Formula & Space group & Theory & Remark & Mixing energy relative to V2W and Nb2W in the P-3m1 structure [meV atom⁻¹] \\
\hline
NbVW & P-3m1 & TPSS & doubtful: it includes the strain energy of another functional's geometry & 29.72 \\